Simulation summary

According to r²SCAN, amorphous Ti74Ba26 oxide (remark: a learned potential made the glass) has a static dielectric constant of 22.7.

At the r²SCAN level, amorphous Si58Mg37Zr5 oxynitride with 22% N (remark: a learned potential made the glass) shows a static dielectric constant of 8.08.